Task: estimate the ωB97M-V/C-PCM//B3LYP-D4 result for HF2⁻-induced splitting of SiF3-OSiH3 (SiO2 model cluster) at its Si–O bond under aqueous conditions (explicit solvation by 3 further H2O, 1 mol dm⁻³ etchant, by an associative mechanism) (remark: this method missed its lab check).
Answer: Gibbs energy of the first transition state relative to the separated reactants (Si-F forms and H transfer, 25 °C) 25.2 kJ/mol